Formula  Symmetry  Functional  Average volume per atom [A^3/atom]
Sc2Pt4GaGe  P4/mmm  r²SCAN  16